DFT results

- Sb29Se33S38 glass (at.%): r2SCAN+rVV10 average Born effective charge of S -1.35 e, average Born effective charge of Sb 2.85 e, average Born effective charge of Se -0.94 e